## Y2V2CSi2 (No. 12)
DFT (r2SCAN) results
first-shell ⟨d⟩ at the V site: 1.959 Å

## V2Te (No. 12)
DFT (PBEsol) results
first-shell ⟨d⟩ at the V site: 2.790 Å